First-principles data

We ran r2SCAN shifted to the HSE06 gap on Y$_{2}$BiPuO$_{8}$ in Cmmm and found that its n(0) is 2.67, its electronic dielectric constant is 7.11, its index of refraction n for 589 nm light is 2.50, its long-wavelength birefringence is 0.885, its birefringence at 589 nm is 0.847 and its threshold energy for direct absorption of 1 per micrometer is 0.99 eV.
When ZnAl2Se2S2 in Pm is calculated with DFT (r2SCAN), the effective mass of electrons at an angle of 22° to [101] is 0.28 mₑ and the electron mass transverse to that direction is 0.22 mₑ.
When Rb$_{3}$Bi$_{2}$ScS$_{6}$ in C2/m is calculated with r2SCAN+rVV10, the modulus of the scandium nuclear quadrupole coupling e²Qq/h is 4.02 MHz and the highest ν$_{NQR}$(Sc) is 0.854 MHz.
When Sc2ZnB6 in No. 55 is calculated with DFT (r2SCAN), the number of electrons in occupied 3d states per Sc atom is 1.8, the scandium 3d band centre (filled states only, Fermi level at zero) is -3.22 eV, the number of electrons in occupied 3d states per Zn atom is 9.9, the zinc 3d band centre (filled states only, Fermi level at zero) is -8.08 eV, the number of electrons in occupied 2p states per B atom is 2.7 and the boron 2p band centre (filled states only, Fermi level at zero) is -4.42 eV.
We ran r2SCAN shifted to the HSE06 gap on CsCuO$_{2}$ in Cmcm and found that its threshold energy for direct absorption of 1 per micrometer is 3.43 eV, its computed blueshift of the absorption onset from the bandgap is 0.41 eV, its threshold energy for direct absorption of 10 per micrometer is 4.29 eV, its direct optical absorption coefficient α at λ = 589 nm is 0.00 per μm and its ideal solar cell efficiency for a 0.5 μm thick absorber with direct absorption only is 1.2 %.
We ran DFT (r2SCAN) on TaRuAs in F$\bar{4}$3m and found that its electron DOS mass m$_{de}$ is 0.69 mₑ, its N$_{C}$ (300 K) is 1.5e+19 cm⁻³, its splitting between the lowest and second-lowest conduction bands is 1.22 eV, its valence-band hole effective mass is 0.65 mₑ, its hole DOS effective mass is 2.6 mₑ and its effective valence band density of states (300 K) is 1.1e+20 cm⁻³.
When Mn$_{3}$Al$_{2}$Si$_{3}$ in P$\bar{1}$ is calculated with DFT (r2SCAN), the net magnetic moment μ is 0.0 μ_B/atom.
We ran r2SCAN+rVV10 on C$_{7}$H$_{13}$BF$_{3}$N in P2$_{1}$/m and found that its number of electrons in occupied 2p states per C atom is 3.0, its band center ε_2p − E$_{VBM}$ of occupied C states is -3.13 eV, its number of electrons in occupied 1s states per H atom is 0.7, its band center ε_1s − E$_{VBM}$ of occupied H states is -3.60 eV, its number of electrons in occupied 2p states per B atom is 0.9 and its band center ε_2p − E$_{VBM}$ of occupied B states is -5.18 eV.
When TiPt$_{12}$Ga$_{3}$ in P4/mmm is calculated with DFT (r2SCAN), the number of electrons in occupied 4p states per Ga atom is 2.1 and the gallium 4p band centre (filled states only, Fermi level at zero) is -4.99 eV.
When TiMnGa$_{2}$ in P4/mmm is calculated with r2SCAN + SOC, the spin contribution to the magnetization is 0.63 T.
When Yb$_{2}$Co$_{17}$ in P6$_{3}$/mmc is calculated with DFT (r2SCAN), the Yb 5d contribution to N(E$_{F}$) in states per eV per Yb atom is 0.37, the Yb 4f contribution to N(E$_{F}$) in states per eV per Yb atom is 1.64 and the Co 3d contribution to N(E$_{F}$) in states per eV per Co atom is 0.78.
When C$_{11}$H$_{11}$N$_{5}$O$_{5}$ in P$\bar{1}$ is calculated with r2SCAN+rVV10 shifted to the HSE06 gap, the n(0) is 1.83, the electronic dielectric constant is 3.34, the index of refraction n for 589 nm light is 1.91, the long-wavelength birefringence is 0.488, the birefringence at 589 nm is 0.545 and the threshold energy for direct absorption of 1 per micrometer is 2.29 eV.
We ran DFT (r2SCAN) on TlTiVO$_{6}$ in P4$_{2}$nm and found that its main component V$_{zz}$ of the EFG tensor at V is -2.67 ×10²¹ V/m², its electric field gradient asymmetry η at the vanadium nucleus is 0.66, its modulus of the vanadium nuclear quadrupole coupling e²Qq/h is 3.36 MHz and its highest ν$_{NQR}$(V) is 0.687 MHz.
We ran r2SCAN shifted to the HSE06 gap + SOC on La$_{2}$BiH$_{2}$I in P$\bar{3}$m1 and found that its computed blueshift of the absorption onset from the bandgap is 0.09 eV, its threshold energy for direct absorption of 10 per micrometer is 1.70 eV, its direct optical absorption coefficient α at λ = 589 nm is 21 per μm and its ideal solar cell efficiency for a 0.5 μm thick absorber with direct absorption only is 30.2 %.
We ran DFT (r2SCAN) on CaAg2Au4Ge in R-3m and found that its main component V$_{zz}$ of the EFG tensor at Ge is -6.62 ×10²¹ V/m², its electric field gradient asymmetry η at the germanium nucleus is 0.00, its modulus of the germanium nuclear quadrupole coupling e²Qq/h is 31.4 MHz and its highest ν$_{NQR}$(Ge) is 5.23 MHz.
We ran r2SCAN+rVV10 on K$_{2}$Ag$_{2}$MgBr$_{6}$ in C2/m and found that its electron DOS mass m$_{de}$ is 0.37 mₑ, its N$_{C}$ (300 K) is 5.7e+18 cm⁻³, its splitting between the lowest and second-lowest conduction bands is 1.55 eV, its valence-band hole effective mass is 1.5 mₑ, its hole DOS effective mass is 2.9 mₑ and its effective valence band density of states (300 K) is 1.3e+20 cm⁻³.
We ran r2SCAN+rVV10 on C8H10CdClN5O2S2 in P21 and found that its modulus of rigidity is 9.3 GPa, its Young's modulus (Y) is 24.2 GPa, its Poisson's ratio is 0.30, its density ρ is 2.23 g/cc, its hydrostatic bulk modulus is 19.7 GPa and its universal elastic anisotropy index is 0.91.
When Sr$_{2}$Ni$_{2}$Ir in Immm is calculated with DFT (r2SCAN), the bandwidth of hyperbolic dispersion is 0.11 eV and the average imaginary part of the interband relative permittivity (800–2500 nm) is 23.
When Sr3Te2S in P-3m1 is calculated with r2SCAN+rVV10, the Pugh's ductility index (B/G) is 1.57, the longitudinal wave velocity is 4.10 km/s, the v$_{t}$ is 2.41 km/s, the Debye sound velocity v$_{D}$ is 2.67 km/s, the Debye temperature is 246 K and the lower limit of lattice thermal conductivity is 0.48 W m-1 K-1.
We ran r2SCAN+U on NiPd(BO$_{3}$)$_{2}$ in R$\bar{3}$ and found that its main component V$_{zz}$ of the EFG tensor at Ni is -0.53 ×10²¹ V/m², its electric field gradient asymmetry η at the nickel nucleus is 0.04, its modulus of the nickel nuclear quadrupole coupling e²Qq/h is 2.07 MHz, its highest ν$_{NQR}$(Ni) is 1.04 MHz, its main component V$_{zz}$ of the EFG tensor at B is 2.71 ×10²¹ V/m² and its electric field gradient asymmetry η at the boron nucleus is 0.00.
When NiRuF$_{6}$ in R$\bar{3}$ is calculated with r2SCAN+U shifted to the HSE06 gap, the real part of the refractive index at 589 nm with the electric field perpendicular to c is 1.76 and the refractive index n in the crystallographic c direction at λ = 589 nm is 1.79.
When C$_{16}$H$_{16}$BClFeO$_{3}$ in P$\bar{1}$ is calculated with r2SCAN+rVV10, the electron effective mass along a direction 9° from [100] is 18 mₑ.
When CrPd$_{9}$Al$_{2}$ in P4/mmm is calculated with DFT (r2SCAN), the bulk elastic modulus is 176 GPa.
When MnNb$_{2}$Te$_{6}$ in C2/m is calculated with r2SCAN+rVV10, the electronic density of states at the Fermi level N(E$_{F}$) is 0.42 per eV per atom.
When Rb$_{3}$AlF$_{7}$ in P4/mbm is calculated with DFT (r2SCAN), the Curie transition temperature is 52 K, the T$_{MF}$ is 119 K, the Θ$_{CW}$ is 101 K and the magnon band width is 498 meV.
We ran r2SCAN+rVV10 on WTe$_{3}$SeBr in P$\bar{1}$ and found that its V/N is 29 Å³ per atom.
We ran r2SCAN+U on KCo(HCO$_{2}$)$_{3}$ in P6$_{3}$22 and found that its electron DOS mass m$_{de}$ is 17 mₑ, its N$_{C}$ (300 K) is 1.7e+21 cm⁻³, its spacing of the two lowest conduction bands in the spin channel of the CBM is 0.84 eV, its hole DOS effective mass is 31 mₑ, its effective valence band density of states (300 K) is 4.4e+21 cm⁻³ and its spacing between the uppermost valence band and the next one of like spin is 0.00 eV.
We ran DFT (r2SCAN) on AgInGa$_{5}$ in P4/mmm and found that its bulk elastic modulus is 55 GPa.
When BaPtIrO6 in P312 is calculated with DFT (r2SCAN), the C$_{11}$ is 182 GPa, the C$_{12}$ is 106 GPa, the C$_{13}$ is 65.5 GPa, the C$_{33}$ is 111 GPa, the C$_{44}$ is 34.4 GPa and the C$_{15}$ is -12.4 GPa.
We ran DFT (r2SCAN) on Pd$_{6}$Au$_{5}$Bi in Immm and found that its density of states at the Fermi level with spin-orbit coupling is 0.31 per eV per atom.
We ran DFT (r2SCAN) on Y$_{4}$Mo$_{2}$Ga$_{3}$C$_{3}$ in C2/c and found that its plasma frequency is 2.65 eV, its rms electron group velocity at E$_{F}$ is 3.27 ×10⁵ m/s, its ρ$_{0λ}$ product is 24.5 ×10⁻¹⁶ Ω m², its minimum plasma energy ħω_p is 1.55 eV, its maximum plasma frequency is 3.11 eV and its ρ × λ (best axis) is 18.5 ×10⁻¹⁶ Ω m².
When YZnGe in P6$_{3}$/mmc is calculated with DFT (r2SCAN), the number of electrons in occupied 4p states per Ge atom is 3.6 and the germanium 4p band centre (filled states only, Fermi level at zero) is -2.87 eV.